Simulation summary

* Co5Au in Cmmm: mBEEF theoretical band gap 0.00 eV
* RhAgF6 in R-3: GGA-PBEsol volume 13.5 Å³/atom